tetragonal Pd2Ta3 (I4/mmm), (001) plane strained biaxially by +1%; PBEsol; lowest optical phonon at the zone centre (negative if imaginary) 100.2 cm⁻¹
tetragonal Ni2FeMn3 (P4/mmm), (110) plane strained biaxially by -3%; MEAM (force field); lowest optical phonon at the zone centre (negative if imaginary) 125.0 cm⁻¹
monoclinic In5PAs2Sb2 (C2/m), applied [001]–[010] shear of +6.75%; r2SCAN; lowest optical phonon at the zone centre (negative if imaginary) 15.04 cm⁻¹
rhombohedral IrRbSe2 (R3m); r2SCAN; lowest optical phonon at the zone centre (negative if imaginary) 72.35 cm⁻¹; mean lattice thermal conductivity at 300 K 7.816 W/(m K); lattice thermal conductivity across the c axis at 300 K 10.56 W/(m K); lattice thermal conductivity along the c axis at 300 K 2.320 W/(m K); mean lattice thermal conductivity at 300 K with a single isotope of each element 8.027 W/(m K)
cubic AlIrTaLi (F-43m), (001) plane strained biaxially by +1.5%; r2SCAN+D3(BJ); lowest optical phonon at the zone centre (negative if imaginary) 168.2 cm⁻¹; mean electronic relative permittivity 18.64; long-wavelength refractive index (mean over directions) 4.318
hexagonal Al2BaO4 (P6322); PBEsol; lowest optical phonon at the zone centre (negative if imaginary) 39.70 cm⁻¹; mean electronic relative permittivity 3.075; long-wavelength refractive index (mean over directions) 1.754; birefringence (extraordinary less ordinary index) 0.013 [experimental value: Al2BaO4 (P63): refractive index 1.683 (at 589 nm)]
trigonal MgBe5S4Te2 (P3m1); r2SCAN; lowest optical phonon at the zone centre (negative if imaginary) 50.37 cm⁻¹
L12 Co3Ta; SevenNet-l3i5 (machine-learned potential); lowest optical phonon at the zone centre (negative if imaginary) 112.3 cm⁻¹
cubic Ag7Ir (Fm-3m); PBEsol; lowest optical phonon at the zone centre (negative if imaginary) 81.64 cm⁻¹
monoclinic ZnIn2SiN4 (Pm); MACE-MPA-0 (machine-learned potential); lowest optical phonon at the zone centre (negative if imaginary) 77.55 cm⁻¹
wurtzite BeS (P63mc); PET-OMat-S (machine-learned potential); lowest optical phonon at the zone centre (negative if imaginary) 164.3 cm⁻¹; mean lattice thermal conductivity at 300 K 121.1 W/(m K); lattice thermal conductivity across the c axis at 300 K 123.7 W/(m K); lattice thermal conductivity along the c axis at 300 K 116.0 W/(m K); mean lattice thermal conductivity at 300 K with a single isotope of each element 129.4 W/(m K)
tetragonal Rb4SSe (P4/mmm), (001) in-plane biaxial strain of +1%, no out-of-plane cell relaxation; GAM; lowest optical phonon at the zone centre (negative if imaginary) 46.59 cm⁻¹; mean electronic relative permittivity 3.276; long-wavelength refractive index (mean over directions) 1.810; birefringence (extraordinary less ordinary index) 0.000
monoclinic ZrZnK2S4 (P2/m); LDA; lowest optical phonon at the zone centre (negative if imaginary) -36.54 cm⁻¹
orthorhombic NiGe; HSE06; lowest optical phonon at the zone centre (negative if imaginary) 107.9 cm⁻¹
trigonal PbLaSbO6 (P312); BLYP; lowest optical phonon at the zone centre (negative if imaginary) 89.20 cm⁻¹; mean electronic relative permittivity 4.619; long-wavelength refractive index (mean over directions) 2.149; birefringence (extraordinary less ordinary index) -0.205
GaAl2P2As (P3m1), at 1 GPa; r2SCAN; lowest optical phonon at the zone centre (negative if imaginary) 73.24 cm⁻¹; mean lattice thermal conductivity at 300 K 48.47 W/(m K); lattice thermal conductivity across the c axis at 300 K 54.20 W/(m K); lattice thermal conductivity along the c axis at 300 K 37.00 W/(m K); mean lattice thermal conductivity at 300 K with a single isotope of each element 49.27 W/(m K)